Computed values

m-HfO2 (-111) slab in vacuum (P21/c, 5 cation layers), relaxed in-plane lattice parameters, as-cut surface areas, clean surfaces
functional: r2SCAN+rVV10
remark: not checked against measurements
lower principal in-plane strain from the bulk's lattice (positive if tensile): -1.43 %
higher principal in-plane strain from the bulk's lattice (positive if tensile): -0.36 %
energy gained by relaxing the in-plane lattice: 8.6 meV per cation

freestanding (101)-oriented tetragonal Hf0.5Zr0.5O2 (P42/nmc) thin film with a thickness of 2 cation layers, indexed on a 3.6 × 3.6 × 5.2 Å cell, Hf and Zr in alternate planes, in-plane lattice relaxed, with areas as cut, bare
functional: r2SCAN+rVV10
remark: not checked against measurements; the film left that phase as it relaxed, and what it became depends on the search
lower principal in-plane strain from the bulk's lattice (positive if tensile): -6.61 %
higher principal in-plane strain from the bulk's lattice (positive if tensile): -5.20 %
energy gained by relaxing the in-plane lattice: 263.4 meV per cation

unsupported 6-cation-layer (001) slab cleaved from ferroelectric o-ZrO2 (Pca21), polar axis c, in-plane lattice relaxed, with areas as cut, with 1 × (OH⁻ added on the positive face and H⁺ added on the negative face) per 27 Å² cell
functional: r2SCAN+rVV10
remark: not checked against measurements
lower principal in-plane strain from the bulk's lattice (positive if tensile): -1.66 %
higher principal in-plane strain from the bulk's lattice (positive if tensile): 1.17 %
energy gained by relaxing the in-plane lattice: 10.8 meV per cation